Calculated properties

Crystal & System & Theory & Remark & Average metal–NH bond length of surface μ_2-NH [angstrom] & Average Bader charge per surface NH group with 2 cation neighbors [e] & Average bond length of 2-fold coordinated surface O [angstrom] & Mean Bader charge of 2-coordinate oxygen at the surface [e] & Average bond length of 4-fold coordinated surface O [angstrom] & Mean Bader charge of 4-coordinate oxygen at the surface [e] \\
\hline
T-phase (P42/nmc) Hf0.5Zr0.5O2 (110) film with 6 layers of metal ions and vacuum on both sides & indices based on a 3.6 × 3.6 × 5.2 Å unit cell, alternating Hf/Zr layers, 1 NH substituted for O per 26 Å² on each side & r2SCAN+rVV10 & not checked against measurements; it may have no barrier to the lower form; only metastable & 2.14 & -1.17 & 2.02 & -1.28 & 2.23 & -1.35 \\